[PBE0-D3(BJ)//ωB97X-D3(BJ)] gas-phase reaction e + CHFBr₂ → CHFBr + Br⁺ + 2e: thermodynamic threshold (T = 0 K) = 14.46 eV
[ωB97M-V//ωB97X-D3(BJ)] dissociative electron capture by gaseous Ir(CO)₃(NO) to form the Ir(CO)₂(NO)⁻ anion and neutral CO (remark: not checked against measurements): thermodynamic threshold (T = 0 K) = -0.89 eV
[B2GP-PLYP-D3(BJ)//ωB97X-D3(BJ)] gas-phase ion-pair formation e⁻ + MnMe(CO)2 → Mn(CO)2⁺ + CH3⁻ + e⁻ (remark: not checked against measurements; spin-contaminated): thermodynamic threshold (T = 0 K) = 8.32 eV
[CCSD(T)//ωB97X-D3(BJ)] gas-phase dissociative electron attachment e⁻ + HMe-amd → Me-amd + H⁻, parent molecule: N,N'-dimethylacetamidine (remark: not checked against measurements): thermodynamic threshold (T = 0 K) = 3.32 eV
[r²SCAN-D4//ωB97X-D3(BJ)] fragmentation of gaseous Pt(CO)₂(PF₃) into Pt(CO)₂ and PF₃⁻ upon electron capture (remark: not checked against measurements): thermodynamic threshold (T = 0 K) = 1.37 eV
[B2GP-PLYP-D3(BJ)//ωB97X-D3(BJ)] electron-induced heterolytic cleavage SiFClI₂ → SiClI₂⁺ + F⁻ in the gas phase (remark: not checked against measurements): thermodynamic threshold (T = 0 K) = 10.20 eV
[ωB97M-V//ωB97X-D3(BJ)] the gas-phase dissociative electron attachment e⁻ + FeBr → Fe + Br⁻ (remark: not checked against measurements; a ground state's spin is unsure): thermodynamic threshold (T = 0 K) = -0.58 eV
[CCSD(T)//ωB97X-D3(BJ)] the gas-phase dissociative ionization e⁻ + Si(OH)(OEt) → Si(OH) + OEt⁺ (rearranged) + 2 e⁻ (remark: not checked against measurements): thermodynamic threshold (T = 0 K) = 11.17 eV
[ωB97M-V//ωB97X-D3(BJ)] dissociative electron capture by gaseous GeI₂ to give GeI + I⁻ (remark: not checked against measurements): thermodynamic threshold (T = 0 K) = -0.37 eV
[PBE0-D3(BJ)//ωB97X-D3(BJ)] the gas-phase dissociative ionization e⁻ + GeH3(NHMe) → GeH2(NHMe)⁺ + H + 2 e⁻ (remark: not checked against measurements): thermodynamic threshold (T = 0 K) = 9.89 eV
[ωB97M-V//ωB97X-D3(BJ)] gas-phase dissociative electron attachment e⁻ + Mo(CO)3(CNMe) → Mo(CO)3⁻ + CNMe, CNMe: methyl isocyanide (remark: not checked against measurements): thermodynamic threshold (T = 0 K) = 0.58 eV
[B2GP-PLYP-D3(BJ)//ωB97X-D3(BJ)] gas-phase dissociative electron attachment e⁻ + SiF2(OMe) → SiF2⁻ + OCH3 (remark: not checked against measurements): thermodynamic threshold (T = 0 K) = 2.65 eV
[ωB97M-V//ωB97X-D3(BJ)] gas-phase dissociative electron attachment e⁻ + La(OMe) → La + OCH3⁻ (remark: not checked against measurements; an atom's spin-orbit lowering may be too small): thermodynamic threshold (T = 0 K) = 3.45 eV
[ωB97M-V//ωB97X-D3(BJ)] reaction InCl₂(AsH₃)(g) + e⁻ → InCl(AsH₃)⁺(g) + Cl(g) + 2e⁻ (remark: not checked against measurements): thermodynamic threshold (T = 0 K) = 10.44 eV
[ωB97M-V//ωB97X-D3(BJ)] gas-phase ion-pair formation e⁻ + c-C2H4O → C2H3O⁺ (SMILES [CH]1CO1) + H⁻ + e⁻, parent molecule: ethylene oxide (remark: not checked against measurements): thermodynamic threshold (T = 0 K) = 11.14 eV
[ωB97M-V//ωB97X-D3(BJ)] ion-pair production in the gas phase (e + TaCl₄(O₂CH) → TaCl₄⁺ + O₂CH⁻ + e) (remark: not checked against measurements): thermodynamic threshold (T = 0 K) = 7.97 eV